## amorphous Lu2O3 on GaN
r²SCAN with hybrid band edges results
remark: a learned potential made the glass; this method failed a lab check: barrier for electrons
electron barrier: 1.24 eV